Computed values

When Rh2O3(II)-type In<sub>2</sub>O<sub>3</sub> is calculated with revTPSS (remark: doubtful), the reciprocal of the direction-averaged inverse hole effective mass is 2.079 mₑ. We ran GFN1-xTB (tight binding) on W3MoS7Se (P3m1) (-1% uniaxial strain along [1-100]) and found that its reciprocal of the direction-averaged inverse hole effective mass is 0.778 mₑ, its strain energy per atom is 1.003 meV atom⁻¹ and its axial stress under uniaxial loading (tensile positive) is -1.866 GPa. When cubic K<sub>2</sub>CuBiBr<sub>6</sub> (#225) (cell parameters taken from K<sub>2</sub>CuBiI<sub>6</sub>) is calculated with GGA-PBE, the reciprocal of the direction-averaged inverse hole effective mass is 0.715 mₑ. When rhombohedral ZrGeO<sub>4</sub> (#166) (under +1.2% shear between [1-100] and [0001]) is calculated with GGA-PBEsol (remark: doubtful), the reciprocal of the direction-averaged inverse hole effective mass is 2.537 mₑ. When Ruddlesden–Popper Sr<sub>4</sub>Ti<sub>3</sub>O<sub>10</sub> (+0.8% uniaxial deformation along [100]) is calculated with GGA-PBEsol, the reciprocal of the direction-averaged inverse hole effective mass is 1.443 mₑ, the strain energy per atom is 0.578 meV atom⁻¹ and the axial stress under uniaxial loading (tensile positive) is 2.035 GPa. When tetragonal LiAuIn<sub>2</sub>Se<sub>4</sub> (#82) is calculated with GGA-PBEsol, the reciprocal of the direction-averaged inverse hole effective mass is 0.150 mₑ. We ran DFT-LDA on orthorhombic In<sub>2</sub>GaAlAs<sub>2</sub>P<sub>2</sub> (#25) (under +1.5% shear between [100] and [010]) and found that its reciprocal of the direction-averaged inverse hole effective mass is 0.139 mₑ, its strain energy per atom is 0.420 meV atom⁻¹ and its shear stress component is 0.380 GPa. We ran GGA-PBE on MgCd2SSe2 (Imm2) (remark: doubtful) and found that its reciprocal of the direction-averaged inverse hole effective mass is 0.328 mₑ.